First-principles data

Crystal	Symmetry	Method	Result
IrBi2LiO6	P21/c	r2SCAN shifted to the HSE06 gap	refractive index at 589 nm at 3° to the c axis 2.41; nb(589 nm) 1.89; n(589 nm) nearly ⊥ bc 1.89
Fe2TlRbI8	C2/m	r2SCAN+U+rVV10 shifted to the HSE06 gap	refractive index at 589 nm at 4° to the c axis 2.49; n(589 nm) nearly ⊥ bc 2.55; nb(589 nm) 2.60